Simulation summary

At the LAK on r2SCAN geometries level, an O atom (neighbours Ga at 1.85 Å (which has 3 O), Zn at 2.02 Å (4 O), In at 2.03 Å (4 O); 3.4 Å from the defect) at an O vacancy (charge +1; the missing O was bonded to 2 In, 1 Ga and 1 Zn; nearest metals Ga at 1.8 Å, Zn at 2.3 Å, In at 2.4 Å, In at 3.1 Å and Ga at 3.7 Å) in amorphous InGaZnO4 of low density (5.24 g/cm³) (remark: a learned potential made the glass; this form is never the stable one in HSE06) shows a net s spin on the atom (in its PAW sphere) of 0.008 electrons and a net p spin on the atom (in its PAW sphere) of 0.045 electrons.